Simulation summary

- a single W adatom on bare CoSi2(111), ending in a Si-Co-Si trilayer: transition-state theory on RPBE with r2SCAN+rVV10's prefactor (remark: the same calculation in r2SCAN+rVV10 missed its lab check on barriers) hop frequency per pathway in the easiest direction at 25 °C 1.5e-34 s⁻¹, hop frequency per pathway in the easiest direction at 100 °C 3.4e-25 s⁻¹, hop frequency per pathway in the easiest direction at 250 °C 1.6e-14 s⁻¹, hop frequency per pathway in the easiest direction at 400 °C 1.3e-08 s⁻¹
- Ti(N(CH3)2)3Cp adsorbed on Si-terminated C54-TiSi2(111) precovered with 2.8 (Cp) per nm², 1.82 nm² cell: r2SCAN+rVV10//rev-vdW-DF2 (remark: the same calculation in rev-vdW-DF2 missed its lab check on clean surfaces; it binds differently on the clean surface) shift in adsorption energy vs. the clean surface (positive if weaker) 0.59 eV
- gas-phase ligand-exchange reaction TiF4 + Ga(CH3)3 → Ti(CH3)F3 + Ga(CH3)2F: PW6B95-D3(BJ)//ωB97X-D3(BJ) (remark: not checked against measurements) 298 K reaction enthalpy 52.0 kJ/mol
- an interstitial O2 molecule in amorphous Ga-Zn oxide (Ga:Zn = 1:2), mean over sites beside voids: HISS + transition-state theory with r2SCAN prefactors (remark: a learned potential made the glass; not checked against measurements; it may sooner change its charge at most sites; a lower hop is often missed; one hop doesn't show how mobile it is) log₁₀(k/s⁻¹) of the lowest-barrier O2 migration hop at 100 °C, q = 0 -9.5, log₁₀(k/s⁻¹) of the lowest-barrier O2 migration hop at 250 °C, q = 0 -3.4, log₁₀(k/s⁻¹) of the lowest-barrier O2 migration hop at 400 °C, q = 0 0.0
- amorphous In-Zn-O with In:Zn = 1:1, In atom (bonded to 6 O; 3.23 Å from the defect) at interstitial H (charge -1; as H on metal; nearest metals In at 1.9 Å, In at 2.0 Å, In at 2.6 Å, In at 3.2 Å and In at 3.5 Å): HSE06 on r2SCAN geometries (remark: such values missed their lab check, which had only other elements; a learned potential made the glass; usually not the lowest form at this charge) ¹¹⁵In quadrupole coupling C_Q (eQV_zz/h) 239 MHz
- HfO2, lattice Hf atom given an initial recoil energy, monoclinic baddeleyite structure, axes a < b < c, β = 99°, bonded to 7 O, 192-atom cell at 0 K, kicked about 3° off [001], 31° from pointing at a bonded neighbour, on a line that passes 1.1 Å from the O atom 1.8 Å ahead, one trajectory after a recoil of 39.1 eV: r2SCAN molecular dynamics PE at 8.18 fs, referenced to the perfect lattice 3.32 eV, PE at 13.46 fs, referenced to the perfect lattice 6.79 eV, PE at 18.91 fs, referenced to the perfect lattice 9.20 eV, PE at 27.51 fs, referenced to the perfect lattice 14.35 eV, PE at 40.96 fs, referenced to the perfect lattice 14.49 eV, PE at 61.93 fs, referenced to the perfect lattice 19.52 eV
- reaction MoO(acac)2(OH)* → MoO2(acac)2* + H* on Mo(111), acac: acetylacetonate: harmonic transition-state theory on r2SCAN+rVV10//rev-vdW-DF2 (remark: the same calculation in rev-vdW-DF2 missed its lab check on barriers; close to its periodic image, so may depend on the cell's size; the barrier may be far too high, as the path may not begin at the reactant's lowest pose) log10 of the forward rate constant in s⁻¹ at 200 °C -6.4, log10 of the forward rate constant in s⁻¹ at 300 °C -3.0, log10 of the forward rate constant in s⁻¹ at 400 °C -0.5
- pristine hexagonal La2O3(0001), band of the rock of CH3 bonded to N (mixed with the skeletal bend at N bonded to two C and two La; the 4th highest in wavenumber of 4 such; one mode per cell) at the reacting site after the step SiMe3(NMe2) → SiMe3* + NMe2*, 1.2 nm² cell: r2SCAN+rVV10 (remark: not checked against measurements; the product may have lower forms) IR band intensity per simulation cell (electric field along the surface normal) 1.8 km/mol
- HfZrO4 [P21], K on Zr's site, an ordered alloy: hybrid DFT (HSE06) (remark: a charge may not be stable; the host's gap may be too narrow) (2-/-) thermodynamic transition level above the valence band edge 1.47 eV, (2-/-) thermodynamic transition level below the conduction band edge 4.27 eV, (3-/2-) thermodynamic transition level above the valence band edge 1.51 eV, (3-/2-) thermodynamic transition level below the conduction band edge 4.22 eV
- (101) surface of α-cristobalite SiO2 with 4.9 Q³ silanols/nm², band of the Si-O stretch of OH bonded to Si (mixed with the motion of the slab's own bonds; one mode per cell) at the reacting site after the step O-MoCl3(OH)* + H2O → O-MoCl2(OH)2* + HCl (earlier: MoCl5 binds at O-H and loses Cl as HCl, then H2O replaces the grafted group's Cl with OH, releasing HCl), 1.6 nm² cell: r2SCAN+rVV10 (remark: such values missed their lab check in r2SCAN+rVV10; the product may have lower forms) harmonic wavenumber 930 1/cm, harmonic wavenumber with deuterium substituted for hydrogen 941 1/cm
- acid dissociation [Bi(C2HO4)(H2O)6]²⁺ ⇌ [Bi(C2O4)(H2O)6]⁺ + H⁺ in water, ligand, in any protonation state: oxalate: ωB97M-V/SMD//B3LYP-D4 with no outer waters and a literature proton hydration energy (remark: this method missed its lab check; the method's mean absolute error on like measurements is 4.1 log units) acid ionization constant (pK_a) at 25 °C -5.9, ΔG°_rxn(25 °C) -33.9 kJ/mol
- amorphous InGaZnO4 surface with OH at an areal density of 6.9 nm⁻², surface Ga atom (bonded to 3 O, and to N of the adsorbate; 1.2 Å below the adsorbate-free surface's top heavy atom) beside intact adsorbed Ga(NMe2)3, coverage 0.86 per nm²: HSE06 ΔSCF on r2SCAN+rVV10 geometries (remark: its lab check passed, but had no case like this; one small patch, and a learned potential made the glass; the surface is metastable, as it has a lower form; a bond of the surface opens) Ga 2p3/2 relative binding energy (substrate line set to zero) 0.48 eV